Crystal	Space group	Theory	Result
HfTaNbC3	No. 156	DFT-HSE06	density of states within about 0.4 eV of the Fermi level 0.327 states/eV per atom
SrSnS3	No. 148	r²SCAN+rVV10	formation energy -1.3 eV per atom